First-principles data

1. PdS4SeTa2Te (space group Cm, no. 8): PBEsol (remark: doubtful: it includes the strain energy of another functional's geometry) mixing energy relative to PdTa2S4Se2 and PdTa2S4Te2 in the Cm structure -1.511 meV/atom